- Al2O3 (amorphous, bare surface), B atom (in BCl2; bonded to 2 Cl, and to 2 O of the surface) of reacted BCl3 (split into BCl2 (on Al and O) and Cl (on Al)), coverage = 0.90/nm2: r2SCAN ΔSCF on r2SCAN+rVV10 geometries (remark: its lab check passed, but had no case like this; one small patch, and a learned potential made the glass; other products may be lower) E_B(B 1s) (adsorbate-free surface E_vac = 0, calibrated to one experimental line) 199.26 eV